First-principles data

Calculations on La4HfAs5 (I4, no. 79) with GGA-PBEsol yield a density of states within about 0.2 eV of the Fermi energy of 0.240 states/eV per atom. Calculations on the (110) surface of Co4CuGa5 (P4/mmm) (6.0 Å film) with GGA-PBEsol yield a density of states within about 0.2 eV of the Fermi energy of 0.786 states/eV per atom, a spin polarization P close to the Fermi level of -16.75 % and a largest single-site spin moment (m_max) of 0.313 μ_B. Calculations on the SrIr4In6 (001) surface (I-42m, no. 121) (5.0 Å thick) with GGA-PBEsol yield a density of states within about 0.2 eV of the Fermi energy of 1.025 states/eV per atom. With GGA-PBEsol, we obtain for the ScPdCu (100) surface (Cmcm, no. 63) (8.5 Å thick) a density of states within about 0.2 eV of the Fermi energy of 0.653 states/eV per atom. With r2SCAN+SOC, we obtain for the V3Mo2Rh (110) surface (P4/mmm, no. 123) (6.4 Å thick) a density of states within about 0.2 eV of the Fermi energy of 1.059 states/eV per atom. With r2SCAN+rVV10, we obtain for the δ′-dititanium nitride (101) surface (7.4 Å thick) a density of states within about 0.2 eV of the Fermi energy of 0.830 states/eV per atom. Calculations on the (100) surface of Hf2Ni2Zn3 (C2/m) (4.1 Å film) with r²SCAN yield a density of states within about 0.2 eV of the Fermi energy of 0.764 states/eV per atom. Calculations on SrCuNiP2 (I-4m2, no. 119) with HSEsol yield a density of states within about 0.2 eV of the Fermi energy of 0.235 states/eV per atom. With GGA-PBEsol, we obtain for the (001) surface of CaPt4Ge2 (P42/mnm) (5.9 Å film) a density of states within about 0.2 eV of the Fermi energy of 0.386 states/eV per atom. With HISS, we obtain for the iridium (11-20) surface (R-3m, no. 166) (10.8 Å thick) a density of states within about 0.2 eV of the Fermi energy of 0.742 states/eV per atom. Calculations on the CaPdGe (010) surface (P2_1/c, no. 14) (8.6 Å thick) with GGA-PBEsol yield a density of states within about 0.2 eV of the Fermi energy of 0.567 states/eV per atom. Calculations on the (001) surface of RuPt2 (I4/mmm) (17.5 Å film) with GGA-PBEsol yield a density of states within about 0.2 eV of the Fermi energy of 1.319 states/eV per atom. With mBEEF, we obtain for the Ba2NiP (11-20) surface (R3m, no. 160) (4.1 Å thick) a density of states within about 0.2 eV of the Fermi energy of 0.534 states/eV per atom. Calculations on Zr2TaGe2 (P4/mbm, no. 127) with rVV10 yield a density of states within about 0.2 eV of the Fermi energy of 0.428 states/eV per atom. Calculations on a (11-20) film of Zr4CSb2As (about 7 Å thick, with phosphorus in place of the outermost antimony) with GGA-PBEsol yield a density of states within about 0.2 eV of the Fermi energy of 0.709 states/eV per atom. Calculations on the (010) surface of V3Mo (Cmcm) (16.8 Å film) with EV93 yield a density of states within about 0.2 eV of the Fermi energy of 1.369 states/eV per atom. With HSE, we obtain for the (001) surface of TaPt (Pmma) (10.0 Å film) a density of states within about 0.2 eV of the Fermi energy of 0.614 states/eV per atom. With BLYP, we obtain for the ZrVS4 (010) surface (Pc, no. 7) (18.1 Å thick) a density of states within about 0.2 eV of the Fermi energy of 0.234 states/eV per atom, a spin polarization P close to the Fermi level of 98.83 % and a largest single-site spin moment (m_max) of 1.570 μ_B. Calculations on the Ta3W5 (110) surface (P4/mmm, no. 123) (6.8 Å thick) with GGA-PBEsol yield a density of states within about 0.2 eV of the Fermi energy of 0.925 states/eV per atom. Calculations on the Hf2NbAl (010) surface (Cmcm, no. 63) (14.8 Å thick) with HSEsol yield a density of states within about 0.2 eV of the Fermi energy of 0.856 states/eV per atom. With HSE, we obtain for the YSc2PtGa3Ge2 (010) surface (Amm2, no. 38) (11.9 Å thick) a density of states within about 0.2 eV of the Fermi energy of 0.147 states/eV per atom. With HSE12s, we obtain for the L12 VIr3 (311) surface (3.4 Å thick) a density of states within about 0.2 eV of the Fermi energy of 0.706 states/eV per atom. With v2-sregTM, we obtain for the CaRuIrSi2 (100) surface (I-4m2, no. 119) (8.2 Å thick) a density of states within about 0.2 eV of the Fermi energy of 0.548 states/eV per atom. Calculations on the SrFe2NAs (100) surface (Cmcm, no. 63) (5.8 Å thick) with HSE yield a density of states within about 0.2 eV of the Fermi energy of 0.211 states/eV per atom, a spin polarization P close to the Fermi level of 63.50 % and a largest single-site spin moment (m_max) of 2.797 μ_B. Calculations on the Pt3Pd2Ga (010) surface (C2/m, no. 12) (8.4 Å thick) with GGA-PBEsol yield a density of states within about 0.2 eV of the Fermi energy of 1.277 states/eV per atom. With DFT-LDA, we obtain for the (101) surface of NbRh (P4/mmm) (6.8 Å film) a density of states within about 0.2 eV of the Fermi energy of 1.198 states/eV per atom. Calculations on InAlSe2 (I4/mcm, no. 140) with r²SCAN yield a density of states within about 0.2 eV of the Fermi energy of 0.075 states/eV per atom. With r2SCAN+SOC, we obtain for the ZrCu2Si2 (100) surface (I4/mmm, no. 139) (9.3 Å thick) a density of states within about 0.2 eV of the Fermi energy of 0.461 states/eV per atom. With GGA-PBEsol, we obtain for the (100) surface of Rh2O3(II)-type Fe2O3 (Pbcn) (10.3 Å film) a density of states within about 0.2 eV of the Fermi energy of 0.673 states/eV per atom, a spin polarization P close to the Fermi level of -87.66 % and a largest single-site spin moment (m_max) of 2.368 μ_B. Calculations on the Nb3MoRu (001) surface (Cmcm, no. 63) (9.0 Å thick) with r²SCAN yield a density of states within about 0.2 eV of the Fermi energy of 0.759 states/eV per atom. With rev-vdW-DF2, we obtain for NbMoSe2Te2 (Cm, no. 8) a density of states within about 0.2 eV of the Fermi energy of 0.737 states/eV per atom. Calculations on a (001) film of ScHfAg (~12 Å slab cut parallel to the {001} planes of the tetragonal parent structure) with DFT-LDA yield a density of states within about 0.2 eV of the Fermi energy of 1.686 states/eV per atom.